Computed values

r2SCAN run on Ta2PdPt6 in C2/m finished: formation energy = -0.62 eV/atom
r2SCAN run on Sr2Rh3IrSn4 intermetallic in #115 finished: interband ε2 (3 eV) = 7.4, interband ε2 (5 eV) = 5.7
r²SCAN shifted to the HSE06 gap run on ScNpTiO6 in P42nm finished: onset of direct absorption at 1 per μm = 3.14 eV, computed onset above band gap = 0.11 eV, onset of direct absorption at 10 per μm = 3.61 eV, direct absorption at 589 nm = 0.00 per μm, efficiency of an ideal solar cell 0.5 μm thick by direct absorption = 3.1 %
r2SCAN run on LiMgAuSn intermetallic in #216 finished: colour CIELAB (L*) = 79, colour CIELAB (a*) = 1, colour CIELAB (b*) = -7, colour CIELAB (C*) = 7
r2SCAN run on magnesium nickel germanide (Mg2Ni2Ge) in #71 finished: reflectance (450 nm) = 46 %, reflectance (550 nm) = 51 %, reflectance (633 nm) = 55 %, reflectance (650 nm) = 55 %
r2SCAN run on TaNbNiRh intermetallic in #99 finished: states at Fermi level with spin-orbit coupling = 0.53 per eV per atom, cohesive energy with spin-orbit coupling = 6.25 eV/atom
r2SCAN run on Ba3Yb2O5Te in #123 finished: field gradient Vzz (Te) = 12.2 ×10²¹ V/m², field gradient's asymmetry (Te) = 0.01
r2SCAN run on calcium lead indium oxide (CaPbIn2O6) in #146 finished: distance to the next valence band = 0.00 eV
r²SCAN+U run on manganese tin oxide (Mn4SnO8) in #12 finished: largest spin moment within a sphere = 3.37 μB
r²SCAN+rVV10 run on cesium sodium phosphide (Cs2NaP7) in #14 finished: mean Bader charge (Cs) = 0.79 e, mean Bader charge (Na) = 0.84 e, mean Bader charge (P) = -0.35 e
r2SCAN run on RuAuAl2 intermetallic in #123 finished: reflectance (450 nm) = 35 %, reflectance (550 nm) = 47 %, reflectance (633 nm) = 56 %, reflectance (650 nm) = 56 %
r²SCAN+rVV10 shifted to the HSE06 gap run on Rb(H2S)(SH) in #2 finished: refractive index at long wavelengths = 1.80, electronic permittivity = 3.24, refractive index at 589 nm = 1.85, birefringence at long wavelengths = 0.198, birefringence at 589 nm = 0.229, Abbe number = 25
r2SCAN run on thorium silver phosphide (ThAg2P2) in #164 finished: hole mass (in the ab plane) = 0.42 m_e, hole mass (along c) = 1.0 m_e
r²SCAN+rVV10 shifted to the HSE06 gap run on Np2BrCl5 in Pm finished: onset of direct absorption at 1 per μm = 3.76 eV, computed onset above band gap = 0.03 eV, onset of direct absorption at 10 per μm = 5.48 eV, direct absorption at 589 nm = 0.00 per μm, efficiency of an ideal solar cell 0.5 μm thick by direct absorption = 0.4 %
r2SCAN run on barium calcium indium oxide (Ba2CaIn2O6) in #139 finished: distance to the next valence band = 0.09 eV
r2SCAN run on Y3Mg3Pt2Al intermetallic in #189 finished: resistivity times mean free path along worst axis = 29.9 ×10⁻¹⁶ Ω m²